DFT results

Crystal & Case & Method & Distance from the Mg solute to the nearest Cu atom [Å] & Bader charge of solute Mg [e] & Site volume of the Mg solute from Voronoi tessellation [Å³] \\
\hline
fcc Cu symmetric tilt Σ5 (310)/[001] GB with Mg solute & most favorable segregation site, 1 solute per 0.81 nm² & DFT (r2SCAN) & 2.67 & 1.60 & 15.0 \\